Calculated properties

crystal, case, functional, remark, "log10 of the net turnover frequency in s⁻¹ at 250 °C, neglecting competing reactions", "log10 of the net turnover frequency in s⁻¹ at 400 °C, neglecting competing reactions", "log10 of the net turnover frequency in s⁻¹ at 550 °C, neglecting competing reactions"
a-Al2O3 with a surface OH coverage of 7.2 per nm², "reaction O-H* + MoO2Cl2 → O-MoO2Cl* + HCl at a full inhibitor layer of benzenethiol (bound by PhSH + OH* → C6H5S* + H2O; 2.7 per nm²), less one molecule per cell,, A = 1.11 nm², P = 10 Pa", transition-state theory on r2SCAN+rVV10, not checked against measurements; one patch of a glass that a learned potential made; the slab has a lower form; with estimated vibrations, -0.4, -0.4, -0.3